Calculated properties

W4Nb (space group R-3m) by PBEsol (remark: without LO-TO splitting) → highest optical phonon frequency at Γ 254 cm^-1
rock-salt ZrC by r2SCAN → resistivity ρ at 300 K 18.1 μΩ cm [measured: resistivity = 68 μΩ cm]